Computed values

[r2SCAN] Ti9V9Zn17Ga37 in Immm, no. 71: energy of formation = -0.26 eV per atom